Simulation summary

FeCuIr4Se8 (F-43m) | PBE (remark: not the ground state) | average volume per atom 20.4 A^3/atom